Pb24MgSn8Te32 in Cm, no spin
functional: r²SCAN+rVV10
ΔE_f: -0.4 eV per atom

LaZrSbO6 in P312
functional: r²SCAN+rVV10
ΔE_f: -3.0 eV per atom